* wurtzite AlN (P63mc), Mg on Al's site next to Ti on Al's site, charge +1, spin 1/2, about Cs symmetry, nucleus: N with 4 Al at 1.89 to 1.90 Å, 2.9 Å from the atom with the most spin, mean of 2 alike: r²SCAN on HSE06 geometries (remark: in a test radical the isotropic part was over 25% off the all-electron value) ¹⁴N isotropic hyperfine coupling constant 3.70 MHz, ¹⁴N dipolar HFCC A_dip (A∥ = A_iso + 2A_dip) 3.45 MHz